| Crystal | Space group | Functional | Volume [Å³/atom] |
|---|---|---|---|
| HgAs2S4 | C2/m | r2SCAN+rVV10 | 22.5 |
| Cs3K2UO6 | C2/m | r²SCAN | 21.2 |
| Ba3Ge2Sb2 | Immm | r2SCAN+rVV10 | 35.0 |
| Sc4Zn3Si | R-3m | r²SCAN | 18.1 |
| ErZnAsO | P4/nmm | r²SCAN | 16.8 |
| MgCoAl5 | P4/mmm | r²SCAN | 15.9 |
| La3RuIn3Ge2 | P-62m | r²SCAN | 24.7 |
| ScFe2BP | I4mm | r²SCAN | 12.0 |
| Ba2CaAg2CuF14 | C2/c | r2SCAN+U | 14.2 |
| LaMgGa3 | Cmcm | r²SCAN | 22.5 |
| Cd3In2S6 | R3 | r2SCAN+rVV10 | 25.7 |
| ZnIn5Ga4 | C2/m | r²SCAN | 22.2 |
| Ta5V5Si6 | Amm2 | r²SCAN | 14.3 |
| C2H6FeO6 | P21/c | r2SCAN+U+rVV10 | 9.4 |
| HfTa3Nb | Cmcm | r²SCAN | 18.8 |
| KIr(HF2)F4 | P1 | r²SCAN | 14.3 |